Simulation summary

According to PET-MAD-S 1.6 (machine-learned potential), CuZn8 (I4/mmm) has a polycrystalline shear modulus in the Voigt-Reuss-Hill approximation of 12.60 GPa, a VRH Young's modulus of 35.97 GPa, a stiffness matrix element C11 of 96.64 GPa, a stiffness matrix element C12 of 81.33 GPa, a stiffness matrix element C13 of 71.03 GPa and a stiffness matrix element C33 of 107.6 GPa.

At the MACE-MPA-0 (machine-learned potential) level, orthorhombic Cu2GeTeSe2 (Cmc21) shows a polycrystalline shear modulus in the Voigt-Reuss-Hill approximation of 18.95 GPa, a VRH Young's modulus of 50.44 GPa, a frequency of the highest optical mode at Γ in the computed cell of 229.6 1/cm, an excess enthalpy over a mechanical mixture of Cmc21 Cu2GeSe3 and Cmc21 Cu2GeTe3 of -6.269 meV atom⁻¹, a Hill-averaged Poisson ratio of 0.331 and a polycrystalline P-wave velocity of 3.666 km/s.

According to SevenNet-l3i5 (machine-learned potential), Zn4Se2STe (I-42m) has a polycrystalline shear modulus in the Voigt-Reuss-Hill approximation of 21.49 GPa, a VRH Young's modulus of 57.36 GPa, a stiffness matrix element C11 of 76.09 GPa, a stiffness matrix element C12 of 49.28 GPa, a stiffness matrix element C13 of 49.24 GPa and a stiffness matrix element C33 of 72.39 GPa.

According to MACE-MPA-0 (machine-learned potential), Li3CuCl4 (R3m) has a polycrystalline shear modulus in the Voigt-Reuss-Hill approximation of 9.26 GPa, a VRH Young's modulus of 24.84 GPa, a stiffness matrix element C11 of 42.29 GPa, a stiffness matrix element C12 of 21.76 GPa, a stiffness matrix element C13 of 15.62 GPa and a stiffness matrix element C33 of 43.86 GPa.

According to MACE-MPA-0 (machine-learned potential), tetragonal Cs2IrCl4I2 (I4/mmm) (remark: doubtful: it relaxed to a cell whose proportions differ from the given one's by over 8%) has a polycrystalline shear modulus in the Voigt-Reuss-Hill approximation of 4.74 GPa, a VRH Young's modulus of 12.14 GPa, a stiffness matrix element C11 of 18.85 GPa, a stiffness matrix element C12 of 6.37 GPa, a stiffness matrix element C13 of 5.49 GPa and a stiffness matrix element C33 of 12.47 GPa.

According to PET-OMat-S (machine-learned potential), tetragonal Zr2CrZn (P4/mmm) has a polycrystalline shear modulus in the Voigt-Reuss-Hill approximation of 28.06 GPa, a VRH Young's modulus of 77.24 GPa, a stiffness matrix element C11 of 156.4 GPa, a stiffness matrix element C12 of 88.69 GPa, a stiffness matrix element C13 of 81.25 GPa and a stiffness matrix element C33 of 129.4 GPa.

At the MACE-MPA-0 (machine-learned potential) level, monoclinic Fe2Co2Ni3Au5 (Cm) shows a polycrystalline shear modulus in the Voigt-Reuss-Hill approximation of 54.33 GPa, a VRH Young's modulus of 145.9 GPa, a frequency of the highest optical mode at Γ in the computed cell of 212.4 1/cm, an excess enthalpy over a mechanical mixture of Amm2 FeCoNi4 and Amm2 FeCoAu4 of 52.52 meV atom⁻¹, a Hill-averaged Poisson ratio of 0.343 and a polycrystalline P-wave velocity of 4.097 km/s.

According to PET-OMAD-S (machine-learned potential), orthorhombic ordered Sn0.6Ge0.4 (Imma) has a polycrystalline shear modulus in the Voigt-Reuss-Hill approximation of 20.78 GPa, a VRH Young's modulus of 54.26 GPa, a frequency of the highest optical mode at Γ in the computed cell of 227.1 1/cm, a Hill-averaged Poisson ratio of 0.305, a Vickers hardness (empirical model) of 3.138 GPa and a polycrystalline P-wave velocity of 3.641 km/s.

According to PET-MAD-S 1.6 (machine-learned potential), cubic ordered K0.5Rb0.5CdF3 (Fm-3m) has a polycrystalline shear modulus in the Voigt-Reuss-Hill approximation of 25.98 GPa, a VRH Young's modulus of 68.78 GPa, a frequency of the highest optical mode at Γ in the computed cell of 519.0 1/cm, a Hill-averaged Poisson ratio of 0.324, a polycrystalline P-wave velocity of 4.688 km/s and a speed of sound (shear waves, polycrystal) of 2.392 km/s.

According to PET-MAD-S 1.6 (machine-learned potential), tetragonal LaHfRh2 (P4/mmm) has a polycrystalline shear modulus in the Voigt-Reuss-Hill approximation of 26.26 GPa, a VRH Young's modulus of 73.77 GPa, a stiffness matrix element C11 of 181.0 GPa, a stiffness matrix element C12 of 108.3 GPa, a stiffness matrix element C13 of 99.37 GPa and a stiffness matrix element C33 of 187.0 GPa.

At the PET-OMat-S (machine-learned potential) level, tetragonal ordered Zr0.5Ti3.5AuAg (I4mm) shows a polycrystalline shear modulus in the Voigt-Reuss-Hill approximation of 44.99 GPa, a VRH Young's modulus of 119.1 GPa, a frequency of the highest optical mode at Γ in the computed cell of 291.2 1/cm, an excess enthalpy over a mechanical mixture of P4/mmm Zr4AuAg and P4/mmm Ti4AuAg of 11.81 meV atom⁻¹, a Hill-averaged Poisson ratio of 0.324 and a polycrystalline P-wave velocity of 4.633 km/s.

According to PET-OMat-S (machine-learned potential), tetragonal PdNi2Sn (P4/mmm) has a polycrystalline shear modulus in the Voigt-Reuss-Hill approximation of 63.31 GPa, a VRH Young's modulus of 167.6 GPa, a stiffness matrix element C11 of 226.1 GPa, a stiffness matrix element C12 of 121.4 GPa, a stiffness matrix element C13 of 130.7 GPa and a stiffness matrix element C33 of 205.3 GPa.

At the PET-MAD-S 1.6 (machine-learned potential) level, tetragonal lithium thiogallate (LiGaS2) (I-42d) shows a polycrystalline shear modulus in the Voigt-Reuss-Hill approximation of 23.54 GPa, a VRH Young's modulus of 60.43 GPa, a stiffness matrix element C11 of 66.29 GPa, a stiffness matrix element C12 of 30.52 GPa, a stiffness matrix element C13 of 39.88 GPa and a stiffness matrix element C33 of 66.47 GPa.

At the MACE-MPA-0 (machine-learned potential) level, tetragonal FeSn4 (P4/mcc) shows a polycrystalline shear modulus in the Voigt-Reuss-Hill approximation of 12.49 GPa, a VRH Young's modulus of 33.98 GPa, a stiffness matrix element C11 of 53.67 GPa, a stiffness matrix element C12 of 24.07 GPa, a stiffness matrix element C13 of 37.84 GPa and a stiffness matrix element C33 of 69.57 GPa.

According to DFT (PBEsol), rhombohedral AlZn2SbO6 (R3) has a polycrystalline shear modulus in the Voigt-Reuss-Hill approximation of 96.33 GPa, a VRH Young's modulus of 249.4 GPa, a stiffness matrix element C11 of 368.1 GPa, a stiffness matrix element C12 of 159.0 GPa, a stiffness matrix element C13 of 124.0 GPa and a stiffness matrix element C33 of 292.6 GPa.

At the EAM (force field) level, monoclinic Ti7FeCo5 (Cm) (remark: doubtful: it relaxed to a cell whose proportions differ from the given one's by over 8%) shows a polycrystalline shear modulus in the Voigt-Reuss-Hill approximation of 46.48 GPa, a VRH Young's modulus of 125.6 GPa, a frequency of the highest optical mode at Γ in the computed cell of 375.9 1/cm, an excess enthalpy over a mechanical mixture of R-3m Ti7Co6 and R-3m Ti7Fe6 of -1.606 meV atom⁻¹, a Hill-averaged Poisson ratio of 0.351 and a polycrystalline P-wave velocity of 5.777 km/s.